Calculated properties

When a neutral Ti vacancy (site 2 of 2) in ZrTi3O8 [Cmmm] (24-atom cell, from the pure elements) is calculated with DFT-PBE (remark: doubtful: it includes the strain energy of another functional's geometry), the formation energy is 14.89 eV. When MnFeNi2 [I-4m2] is calculated with MEAM (force field), the bulk modulus is 167 GPa. When the (100) surface of Ti2GaSeS2 [C2, monoclinic] (7.1 Å thick film) is calculated with DFT-PBE, the work function is 3.83 eV. We ran SevenNet-l3i5 (machine-learned potential) on Cu replacing Pd (Cu_Pd) in LiPdGa2 [Fm-3m, cubic] (on 1 of 8 sublattice sites) and found that its substitution energy is 1.38 eV. We ran DFT-r2SCAN on neutral Hg on the Se site (Hg_Se) (site 2 of 4) in Hg4SnGeSe8 [C2, monoclinic] (28-atom supercell, referenced to the pure elements) (remark: doubtful: it includes the strain energy of another functional's geometry) and found that its formation energy is 1.36 eV. We ran SevenNet-l3i5 (machine-learned potential) on TiTaGe2Si2 [F222] and found that its formation energy is -0.42 eV/atom. When the (001) surface of zincospiroffite (Zn2Te3O8) (11.5 Å thick film) is calculated with DFT-PBEsol, the electron affinity is 2.59 eV. When the (110) surface of Fe3Si [Fm-3m] (4.0 Å film) is calculated with MACE-MPA-0 (machine-learned potential), the surface energy is 2.17 J/m2.